Calculated properties

Calculations on a neutral In vacancy in AuAg5In2 [Pbam] (32-atom cell) with LDA yield a D(E) averaged from about 0.4 eV below to about 0.4 eV above EF of 0.291 states/eV per atom. Calculations on Te substituting for Bi in Cu2BiO4 [C2/c] (1 in 4) with r²SCAN yield a lattice parameter along the a axis of 8.217 angstrom, a cell length b of 9.784 angstrom, a lattice parameter c of 5.694 angstrom, an average nearest-neighbor distance at the 8-coordinate dopant site of 2.370 angstrom and a volumetric strain based on volume per atom of -0.715 %. Calculations on Ni5 Ti3 [P4/mmm] with PBEsol yield a formation energy per atom of -0.44 eV atom⁻¹. With PBEsol, we obtain for a neutral missing germanium atom (next to 2 Ge and 2 Si) in ordered Si0.5Ge0.5 [R3] (32-atom simulation cell, Ge-rich chemical potentials) a formation energy E_f of 1.29 eV. Calculations on a substitutional sulfur impurity at the oxygen site (site 3 of 4) in ordered CuIn0.75Ga0.25O2 [P2/m] (1/16 substitution) with r²SCAN yield a lattice parameter along the a axis of 5.628 angstrom, a cell length b of 3.256 angstrom, a lattice parameter c of 11.57 angstrom, an average distance from the dopant site to its nearest neighbor of 2.097 angstrom and a volumetric strain based on volume per atom of 2.157 %. With HSE12, we obtain for the (10-10) face of F6 Ni1 Pd1 [R-3] (4.3 Å slab) (remark: doubtful: the run may have ended in a false, metastable or unconverged electronic or spin state) a work function Φ of 8.94 eV. With WC, we obtain for a substitutional ruthenium impurity at the titanium site in F5 Rb2 Ti1 [P4/mmm] (1/4 substitution) an energy of substitution of 6.42 eV. With r2SCAN0, we obtain for Bi2Sb2STe5 [P-1] a computed largest spacing between adjacent energy levels near the Fermi level of 1.148 eV and a computed highest occupied to lowest unoccupied eigenvalue gap of 1.148 eV. With HSE06+D3, we obtain for Cu2 S3 Zr1 [P2_1/m] a computed smallest valence-to-conduction band gap at the same k-point of 1.574 eV. Calculations on the (100) surface of Hg2ZnS3 [Cmc21] (12.1 Å film) with HSE06 yield a computed smallest valence-to-conduction band gap at the same k-point of 1.951 eV. With r²SCAN, we obtain for the (11-20) surface of Cs2PtF6 [P-3m1] (9.3 Å film) an electron affinity χ of 4.07 eV. Calculations on the (100) surface of RuPS [P21/c] (5.3 Å film) with PBEsol yield a computed energy band gap of 0.00 eV. Calculations on a substitutional indium impurity at the germanium site in Ge2 Mg3 [P4_32_12] (1/16 substitution) with LDA (remark: doubtful: it includes the strain energy of another functional's geometry) yield an energy of substitution of 0.28 eV. With mTASK, we obtain for a sheet of WMoSTe3 [P21/m] (2 layers) an ionisation energy of 4.20 eV. Calculations on the (010) surface of La3NPBi [P21/m] (8.6 Å film) with r²SCAN yield an average nearest-neighbor distance of 2.567 angstrom, a slab thickness between the outermost nuclei of 6.457 angstrom and a min. internuclear distance of 2.147 angstrom. With HSE06, we obtain for N4 Sc3 Zr2 [R-3m] (remark: doubtful: it includes the strain energy of another functional's geometry) a formation energy per atom of -1.79 eV atom⁻¹.